DFT results

formula	space group	system	functional	remark	equilibrium Ea for Ru-vacancy-assisted diffusion from the ground-state site, Ru-rich [eV]	equilibrium Ea for Ru-vacancy-assisted diffusion from the ground-state site, Ti-rich [eV]
TiRu	Pm3̄m	K in solid solution, rich limits set by the pure elements or spontaneous vacancies, ignoring other compounds	optB86b-vdW on r2SCAN geometries	the same calculation in r2SCAN missed its lab check	8.52	4.57